DFT results

r²SCAN predicts that Cs4UO2(CO3)3 (C2/c) has a volume of 19 Å³ per atom.

r²SCAN gives Hf3Co2In3 (P-62m) a volume of 19 Å³ per atom.

r²SCAN gives Sc2Co2Ga (Immm) a volume of 16 Å³ per atom.

r²SCAN predicts that YBi2IrO8 (Cmmm) has a volume of 14 Å³ per atom.

r2SCAN+rVV10 gives TlEuCl3 (Cmcm) a volume of 30 Å³ per atom.

r²SCAN predicts that Mg3Ag4Zn2 (C2/m) has a volume of 17 Å³ per atom.

r²SCAN gives MgRhIn (P42/mmc) a volume of 20 Å³ per atom.

r2SCAN+U predicts that MnZrSnO6 (P42nm) has a volume of 11 Å³ per atom.